Calculated properties

Co3Ni2Si10 (space group C2/m), +4.5% shear strain between [100] and [010]
functional: DFT (LDA)
nearest-neighbor distance averaged over all atoms: 2.271 angstrom
min. Ni–1NN distance: 2.282 angstrom
longest Ni bond length in the first coordination shell: 2.322 angstrom

cubic Ba₂BiTaO₆, +1% biaxial strain in the (110) plane, other dimensions held
functional: DFT-PBEsol
nearest-neighbor distance averaged over all atoms: 2.237 angstrom
min. Bi–1NN distance: 2.323 angstrom
longest Bi bond length in the first coordination shell: 2.338 angstrom

tetragonal Mg₂CdZnO₄ (space group P4/mmm), -1.5% biaxial strain in the (100) plane, other dimensions held
functional: DFT-PBE
nearest-neighbor distance averaged over all atoms: 2.194 angstrom
min. O–1NN distance: 2.194 angstrom
longest O bond length in the first coordination shell: 2.228 angstrom

YScTa2O8 (space group P2), +1.5% biaxial strain in the (010) plane, other dimensions held
functional: DFT (r2SCAN)
nearest-neighbor distance averaged over all atoms: 1.983 angstrom
min. O–1NN distance: 1.899 angstrom
longest O bond length in the first coordination shell: 2.359 angstrom

AsSbSeTe₂, 2D slab
functional: DFT-PBE
nearest-neighbor distance averaged over all atoms: 2.769 angstrom
distance between the outermost atomic planes: 7.202 angstrom
lattice parameter a: 4.096 angstrom
b: 7.142 angstrom
avg. NN distance at the As site (6 neighbors): 2.923 angstrom

tetragonal LuSiGeNbO₈ (space group I4̄m2), on the lattice of LaSiGeNbO8
functional: DFT (LDA)
nearest-neighbor distance averaged over all atoms: 1.789 angstrom
avg. NN distance at the Lu site (8 neighbors): 2.306 angstrom

AgIn2N (space group P4/mmm), on the lattice of AgLi2N
functional: DFT-PBEsol
nearest-neighbor distance averaged over all atoms: 1.977 angstrom
avg. NN distance at the In site (2 neighbors): 1.954 angstrom

orthorhombic Zr₂TiC₃ (space group Immm), on the lattice of Nb2TiC3
functional: DFT-PBE
nearest-neighbor distance averaged over all atoms: 2.190 angstrom
avg. NN distance at the Zr site (6 neighbors): 2.235 angstrom

rhombohedral MgZnHf₂O₆ (space group R3), on the lattice of MgZnGe2O6
functional: DFT-PBEsol
nearest-neighbor distance averaged over all atoms: 1.935 angstrom
avg. NN distance at the Hf site (6 neighbors): 2.032 angstrom

monoclinic hexaiododisilane (SiI₃) (space group C2/m), on the lattice of SiBr3
functional: r2SCAN+D3(BJ)
nearest-neighbor distance averaged over all atoms: 2.383 angstrom
mean first-shell distance at the I site: 2.411 angstrom

trigonal Re₂Cr (space group P3̄m1), +2.4% biaxial strain in the (10-10) plane, other dimensions held
functional: DFT-PBE
nearest-neighbor distance averaged over all atoms: 2.703 angstrom
min. Cr–1NN distance: 2.703 angstrom
longest Cr bond length in the first coordination shell: 2.793 angstrom

rhombohedral Zr₃Si₃N₈ (space group R3), +2.4% biaxial strain in the (0001) plane, other dimensions held
functional: DFT-PBEsol
nearest-neighbor distance averaged over all atoms: 1.820 angstrom
min. Si–1NN distance: 1.725 angstrom
longest Si bond length in the first coordination shell: 1.854 angstrom

NbSnS4 (space group P-3m1), on the lattice of TiSnS4
functional: PBE+D3(BJ)
nearest-neighbor distance averaged over all atoms: 2.528 angstrom
avg. NN distance at the Nb site (6 neighbors): 2.508 angstrom

hexagonal lithium peroxide, +1.6% uniaxial strain along [11-20], other dimensions held
functional: DFT-PBE
nearest-neighbor distance averaged over all atoms: 1.808 angstrom
min. O–1NN distance: 1.550 angstrom
longest O bond length in the first coordination shell: 1.550 angstrom

cubic RuGe (space group P2₁3), on the lattice of CoGe
functional: DFT-PBE
nearest-neighbor distance averaged over all atoms: 2.395 angstrom
avg. NN distance at the Ru site (13 neighbors): 2.652 angstrom

trigonal Hf₂S₂SeTe (space group P3m1), +2.4% biaxial strain in the (0001) plane, other dimensions held
functional: PBE+D3(BJ)
nearest-neighbor distance averaged over all atoms: 2.653 angstrom
min. S–1NN distance: 2.541 angstrom
longest S bond length in the first coordination shell: 2.590 angstrom

InAl2Sb3 (space group P3m1), on the lattice of InGa2Sb3
functional: DFT-PBE
nearest-neighbor distance averaged over all atoms: 2.720 angstrom
avg. NN distance at the Al site (4 neighbors): 2.724 angstrom

orthorhombic CuNiSeTe (space group Pmm2), on the lattice of CuFeSeTe
functional: rev-vdW-DF2
nearest-neighbor distance averaged over all atoms: 2.452 angstrom
avg. NN distance at the Ni site (8 neighbors): 2.621 angstrom

InBNAs (space group P3m1), on the lattice of InBNP
functional: rev-vdW-DF2
nearest-neighbor distance averaged over all atoms: 2.096 angstrom
avg. NN distance at the As site (3 neighbors): 2.020 angstrom

MnBiSbTe₄, 2D slab
functional: DFT-PBE
nearest-neighbor distance averaged over all atoms: 2.973 angstrom
distance between the outermost atomic planes: 10.77 angstrom
lattice parameter a: 4.296 angstrom
avg. NN distance at the Mn site (6 neighbors): 2.915 angstrom

monoclinic titania (TiO₂) (space group P2₁/c), on the lattice of HfO2
functional: DFT-PBEsol
nearest-neighbor distance averaged over all atoms: 1.860 angstrom
avg. NN distance at the Ti site (7 neighbors): 2.176 angstrom

monoclinic Ge₂Bi₂Te₅ (space group Cm), -2.4% biaxial strain in the (001) plane, other dimensions held
functional: DFT-PBEsol
nearest-neighbor distance averaged over all atoms: 2.859 angstrom
min. Ge–1NN distance: 2.743 angstrom
longest Ge bond length in the first coordination shell: 3.213 angstrom

rhombohedral sodium indate (NaInO₂) (space group R3̄m), +2.4% biaxial strain in the (0001) plane, other dimensions held
functional: DFT-PBE
nearest-neighbor distance averaged over all atoms: 2.328 angstrom
min. O–1NN distance: 2.264 angstrom
longest O bond length in the first coordination shell: 2.521 angstrom

orthorhombic WPt (space group Cmmm), on the lattice of WAl
functional: DFT-PBEsol
nearest-neighbor distance averaged over all atoms: 2.685 angstrom
avg. NN distance at the Pt site (14 neighbors): 2.876 angstrom